First-principles data

crystal; symmetry; case; functional; remark; result
ordered Cd0.5Zn0.5Te; No. 156; In incorporated on the Cd sublattice (InCd) (site 1 of 3), 1 in every 9 substituted; LDA; doubtful: it includes the strain energy of another functional's geometry; ΔE_sub 0.77 eV
ordered Ga0.25In0.75Sb; No. 38; neutral Sb monovacancy (VSb) (next to 2 Ga and 2 In), supercell size: 32 atoms; GGA-PBEsol; -; "mean radial displacement of the defect's first coordination shell (positive outward) -0.104 Å; greatest distance moved by any host atom 0.718 Å"
monoclinic indium monoselenide; -; freestanding sheet, 2 layers thick; PBE+D3(BJ); -; "average nearest-neighbour interatomic distance 2.676 Å; distance between the outermost atomic planes 7.950 Å; average layer-to-layer distance 4.644 Å"
KNaGe7; No. 156; -; GGA-PBE; -; ΔE_f 0.04 eV per atom
ordered BiSbSe1.5Te1.5; No. 12; freestanding sheet, 1-layer-thick film; HSE06@PBE; -; calculated band gap E_g 1.08 eV
Hf3S4Se2; Cm; -; PBE0@PBE; -; calculated direct gap E_g,dir 2.303 eV
ordered Mg0.5Zn0.5Sn2O5; No. 38; Ga incorporated on the Sn sublattice (GaSn) (site 1 of 2), 1 in every 12 substituted; PBE+D3(BJ); doubtful: it includes the strain energy of another functional's geometry; ΔE_sub 1.20 eV
ordered Ge0.375Si0.625; No. 156; Ga incorporated on the Si sublattice (GaSi) (site 3 of 5), 1 in every 20 substituted; r²SCAN+rVV10; doubtful: it includes the strain energy of another functional's geometry; ΔE_sub 0.26 eV
ordered Ta0.25Nb0.75C; No. 221; -; r²SCAN; -; ΔE_f -0.71 eV per atom
Y2AlSi2; Immm; -; SCAN; -; DOS within ~0.4 eV of E_F 0.400 states/eV per atom
NbWO4; No. 65; -; LDA; -; ΔE_f -2.61 eV per atom
EuCuAs; P63/mmc; neutral As vacancy, 24-atom cell; r²SCAN; -; "total magnetic moment per cell 56.85 μB; largest on-site spin moment 6.519 μB"